GGA-PBEsol predicts that a neutral S-on-Se antisite (site 5 of 5) in a sheet of TiSn4S5Se5 (30-atom cell) (remark: doubtful: it relaxed to a cell whose proportions differ from the given one's by over 8%) has an electron affinity (EA) of 5.7 eV. HSEsol predicts that the (110) surface of Y4ScAg5 (space group P4/mmm) (9.9 Å film) (remark: doubtful: it includes the strain energy of another functional's geometry) has a γ_surf of 1.2 J/m^2.